{"formula": "SbFeO3", "sg": "R3c", "case": "+1% biaxial strain in the (0001) plane", "xc": "DFT-PBEsol", "highest spin magnetic moment among all atomic sites [μB]": 3.461, "E(ε) − E(0) [meV per atom]": 1.763, "mean in-plane normal stress in the tension-positive convention [GPa]": 2.360}
{"formula": "Ga₂V₂BaO₇", "sg": "P1", "xc": "DFT-r2SCAN", "highest spin magnetic moment among all atomic sites [μB]": 1.820}
{"formula": "SrRuO2S", "sg": "P4/mmm", "xc": "WC", "remark": "doubtful", "highest spin magnetic moment among all atomic sites [μB]": 0.320}
{"formula": "Mn₂Sr₃O₈", "sg": "R-3m", "xc": "LAK", "highest spin magnetic moment among all atomic sites [μB]": 1.730}